Simulation summary

We ran M05-2X on MgZnS2 (Pmc21) (-3.6% uniaxial strain along [010], other dimensions held) and found that its computed smallest direct gap is 6.149 eV. We ran DFT (LDA) on Li2CdSiS2Se2 (Cc) and found that its computed smallest direct gap is 1.762 eV. When PbCd2Se2Te (P3m1) (on the lattice of PbSn2Se2Te) is calculated with DFT-HSE06, the computed smallest direct gap is 0.880 eV. We ran M11 on BaCaCdSb2 (Cmc2_1) (+3% uniaxial strain along [100]) and found that its computed smallest direct gap is 5.283 eV. When Au2CO3 (P2_1/m) is calculated with sX-LDA, the computed smallest direct gap is 2.517 eV. We ran DFT-HSE06 on Cd6S5Te (R3) (-0.5% uniaxial strain along [1-100]) and found that its computed smallest direct gap is 1.882 eV, its hole mass (harmonic mean over directions) is 0.405 m_e, its energy relative to the unstrained cell is 0.149 meV/atom and its uniaxial stress, positive in tension is -0.251 GPa. When HfSnPtSe6 (R3) (at 3 GPa) is calculated with HSE06+D3, the computed smallest direct gap is 1.693 eV. When AgBGeO4 (I-4) is calculated with SCAN, the computed smallest direct gap is 2.597 eV.